First-principles data

1. La2RhPtZn4 (space group Amm2): r2SCAN electric field gradient V_zz at Rh 15.8 ×10²¹ V/m², Rh quadrupolar asymmetry parameter η_Q 0.60
2. La4BBr5 (space group C2/m): r2SCAN+rVV10 electric field gradient V_zz at B -0.09 ×10²¹ V/m², B quadrupolar asymmetry parameter η_Q 0.28, magnitude of C_Q(B) 0.088 MHz, position of the highest-frequency peak in the boron NQR spectrum 0.045 MHz
3. Ag(NH3)I (space group P21/m): r2SCAN+rVV10 electric field gradient V_zz at I 17.0 ×10²¹ V/m², I quadrupolar asymmetry parameter η_Q 0.99, magnitude of C_Q(I) 283 MHz, position of the highest-frequency peak in the iodine NQR spectrum 75.1 MHz
4. defect chalcopyrite ZnIn₂Se₄: r2SCAN+rVV10 electric field gradient V_zz at Zn -0.40 ×10²¹ V/m², Zn quadrupolar asymmetry parameter η_Q 0.00, magnitude of C_Q(Zn) 1.18 MHz, position of the highest-frequency peak in the zinc NQR spectrum 0.355 MHz, electric field gradient V_zz at Se -17.4 ×10²¹ V/m², Se quadrupolar asymmetry parameter η_Q 0.37
5. MnNi6Rh2 (space group C2/m): r2SCAN electric field gradient V_zz at Mn 1.19 ×10²¹ V/m², Mn quadrupolar asymmetry parameter η_Q 0.64, magnitude of C_Q(Mn) 9.46 MHz, position of the highest-frequency peak in the manganese NQR spectrum 2.65 MHz, electric field gradient V_zz at Rh -2.24 ×10²¹ V/m², Rh quadrupolar asymmetry parameter η_Q 0.34
6. AcSnH (space group Cmcm): r2SCAN electric field gradient V_zz at Ac 7.13 ×10²¹ V/m², Ac quadrupolar asymmetry parameter η_Q 0.87, electric field gradient V_zz at Sn -16.7 ×10²¹ V/m², Sn quadrupolar asymmetry parameter η_Q 0.44, electric field gradient V_zz at H -0.12 ×10²¹ V/m², H quadrupolar asymmetry parameter η_Q 0.41
7. AgInBi₂ (space group P4/mmm): r2SCAN+rVV10 electric field gradient V_zz at Bi -8.69 ×10²¹ V/m², Bi quadrupolar asymmetry parameter η_Q 0.00, magnitude of C_Q(Bi) 88.7 MHz, position of the highest-frequency peak in the bismuth NQR spectrum 14.8 MHz
8. Gd₂HfO₅ (space group C2/c): r2SCAN electric field gradient V_zz at Gd -15.6 ×10²¹ V/m², Gd quadrupolar asymmetry parameter η_Q 0.69, magnitude of C_Q(Gd) 480 MHz, position of the highest-frequency peak in the gadolinium NQR spectrum 258 MHz, electric field gradient V_zz at Hf 18.7 ×10²¹ V/m², Hf quadrupolar asymmetry parameter η_Q 0.69
9. Y2Co3Al9 (space group Cmcm): r2SCAN electric field gradient V_zz at Y -1.50 ×10²¹ V/m², Y quadrupolar asymmetry parameter η_Q 0.91
10. PdCu3Au7 (space group P3m1): r2SCAN electric field gradient V_zz at Cu -3.11 ×10²¹ V/m², Cu quadrupolar asymmetry parameter η_Q 0.41, magnitude of C_Q(Cu) 16.6 MHz, position of the highest-frequency peak in the copper NQR spectrum 8.51 MHz
11. SrNiGaGe₂ (space group I4̄m2): r2SCAN electric field gradient V_zz at Sr 0.31 ×10²¹ V/m², Sr quadrupolar asymmetry parameter η_Q 0.00, magnitude of C_Q(Sr) 2.32 MHz, position of the highest-frequency peak in the strontium NQR spectrum 0.387 MHz, electric field gradient V_zz at Ni 0.02 ×10²¹ V/m², electric field gradient V_zz at Ga -3.51 ×10²¹ V/m²
12. Ca2TiO4 (space group Pnma): r2SCAN electric field gradient V_zz at Ti -6.06 ×10²¹ V/m², Ti quadrupolar asymmetry parameter η_Q 0.34, magnitude of C_Q(Ti) 36.2 MHz, position of the highest-frequency peak in the titanium NQR spectrum 7.67 MHz
13. Ag₂HgSCl₂ (space group Cmc2₁): r2SCAN+rVV10 electric field gradient V_zz at Cl 2.82 ×10²¹ V/m², Cl quadrupolar asymmetry parameter η_Q 0.78, magnitude of C_Q(Cl) 5.58 MHz, position of the highest-frequency peak in the chlorine NQR spectrum 3.06 MHz
14. C₁₄H₁₅N₅S (space group P1̄): r2SCAN+rVV10 electric field gradient V_zz at S 14.1 ×10²¹ V/m², S quadrupolar asymmetry parameter η_Q 0.76, magnitude of C_Q(S) 23.7 MHz, position of the highest-frequency peak in the sulfur NQR spectrum 12.9 MHz
15. La₃Cu₂Sn₄ (space group C2/m): r2SCAN electric field gradient V_zz at Cu 1.16 ×10²¹ V/m², Cu quadrupolar asymmetry parameter η_Q 0.05, magnitude of C_Q(Cu) 6.15 MHz, position of the highest-frequency peak in the copper NQR spectrum 3.08 MHz
16. ScPd4 (space group Imma): r2SCAN electric field gradient V_zz at Sc 0.73 ×10²¹ V/m², Sc quadrupolar asymmetry parameter η_Q 0.23, magnitude of C_Q(Sc) 3.89 MHz, position of the highest-frequency peak in the scandium NQR spectrum 0.829 MHz
17. ordered Hf₀.₅Ti₀.₅O₂ (space group I4₁/a): r2SCAN electric field gradient V_zz at Hf 1.54 ×10²¹ V/m², Hf quadrupolar asymmetry parameter η_Q 0.00, magnitude of C_Q(Hf) 125 MHz, position of the highest-frequency peak in the hafnium NQR spectrum 26.9 MHz, electric field gradient V_zz at Ti 6.67 ×10²¹ V/m², Ti quadrupolar asymmetry parameter η_Q 0.00
18. BaU₂B₂O₁₀ (space group C2/m): r2SCAN electric field gradient V_zz at Ba 5.17 ×10²¹ V/m², Ba quadrupolar asymmetry parameter η_Q 0.04, magnitude of C_Q(Ba) 29.5 MHz, position of the highest-frequency peak in the barium NQR spectrum 14.7 MHz
19. Sc₅Ru (space group C2/m): r2SCAN electric field gradient V_zz at Ru 5.69 ×10²¹ V/m², Ru quadrupolar asymmetry parameter η_Q 0.72, magnitude of C_Q(Ru) 63.2 MHz, position of the highest-frequency peak in the ruthenium NQR spectrum 17.5 MHz
20. La6NiIr2 (space group P21/c): r2SCAN electric field gradient V_zz at Ni 4.93 ×10²¹ V/m², Ni quadrupolar asymmetry parameter η_Q 0.07, magnitude of C_Q(Ni) 19.3 MHz, position of the highest-frequency peak in the nickel NQR spectrum 9.66 MHz
21. Sr₃TiO₅ (space group I4/mcm): r2SCAN electric field gradient V_zz at Ti -2.98 ×10²¹ V/m², Ti quadrupolar asymmetry parameter η_Q 0.00, magnitude of C_Q(Ti) 17.8 MHz, position of the highest-frequency peak in the titanium NQR spectrum 3.81 MHz
22. Mg₄Pd₂Zn₃ (space group P3̄m1): r2SCAN electric field gradient V_zz at Pd -3.63 ×10²¹ V/m², Pd quadrupolar asymmetry parameter η_Q 0.00, magnitude of C_Q(Pd) 57.9 MHz, position of the highest-frequency peak in the palladium NQR spectrum 17.4 MHz
23. La₂Cu(SeO₃)₄ (space group P2₁/c): r2SCAN+U electric field gradient V_zz at La 8.92 ×10²¹ V/m², La quadrupolar asymmetry parameter η_Q 0.32, magnitude of C_Q(La) 44.4 MHz, position of the highest-frequency peak in the lanthanum NQR spectrum 9.42 MHz, electric field gradient V_zz at Cu -8.54 ×10²¹ V/m², Cu quadrupolar asymmetry parameter η_Q 0.12
24. Sr₃ThS₇ (space group Imm2): r2SCAN+rVV10 electric field gradient V_zz at Th 13.2 ×10²¹ V/m², Th quadrupolar asymmetry parameter η_Q 0.87, magnitude of C_Q(Th) 992 MHz, position of the highest-frequency peak in the thorium NQR spectrum 268 MHz
25. Mg6Rh5Cu (space group Immm): r2SCAN electric field gradient V_zz at Cu -0.78 ×10²¹ V/m², Cu quadrupolar asymmetry parameter η_Q 0.36, magnitude of C_Q(Cu) 4.14 MHz, position of the highest-frequency peak in the copper NQR spectrum 2.11 MHz
26. YCrGeO₅ (space group Pbam): r2SCAN+U electric field gradient V_zz at Ge 3.21 ×10²¹ V/m², Ge quadrupolar asymmetry parameter η_Q 0.04, magnitude of C_Q(Ge) 15.2 MHz, position of the highest-frequency peak in the germanium NQR spectrum 2.54 MHz
27. NbRuB (space group P6̄2m): r2SCAN electric field gradient V_zz at Nb 2.74 ×10²¹ V/m², Nb quadrupolar asymmetry parameter η_Q 0.15, magnitude of C_Q(Nb) 21.2 MHz, position of the highest-frequency peak in the niobium NQR spectrum 3.53 MHz, electric field gradient V_zz at Ru 6.68 ×10²¹ V/m², Ru quadrupolar asymmetry parameter η_Q 0.55
28. Ti₁₂Sn₃Sb (space group Pmmm): r2SCAN electric field gradient V_zz at Sb 0.02 ×10²¹ V/m²
29. Ti4Al2CO (space group P-3m1): r2SCAN electric field gradient V_zz at O -0.92 ×10²¹ V/m², O quadrupolar asymmetry parameter η_Q 0.00, magnitude of C_Q(O) 0.570 MHz, position of the highest-frequency peak in the oxygen NQR spectrum 0.171 MHz
30. ordered ScMg₀.₅Zn₁.₅ (space group P3̄m1): r2SCAN electric field gradient V_zz at Mg 0.24 ×10²¹ V/m², Mg quadrupolar asymmetry parameter η_Q 0.00, magnitude of C_Q(Mg) 1.15 MHz, position of the highest-frequency peak in the magnesium NQR spectrum 0.345 MHz
31. Ca₂Pd₄CuAs₃ (space group P4̄m2): r2SCAN electric field gradient V_zz at Ca -0.28 ×10²¹ V/m², Ca quadrupolar asymmetry parameter η_Q 0.71, magnitude of C_Q(Ca) 0.276 MHz, position of the highest-frequency peak in the calcium NQR spectrum 0.056 MHz, electric field gradient V_zz at Cu 2.21 ×10²¹ V/m², Cu quadrupolar asymmetry parameter η_Q 0.00
32. Mg₂NiSn (space group P6₃/mmc): r2SCAN electric field gradient V_zz at Mg -0.40 ×10²¹ V/m², Mg quadrupolar asymmetry parameter η_Q 0.00, magnitude of C_Q(Mg) 1.91 MHz, position of the highest-frequency peak in the magnesium NQR spectrum 0.572 MHz, electric field gradient V_zz at Ni 2.13 ×10²¹ V/m², Ni quadrupolar asymmetry parameter η_Q 0.00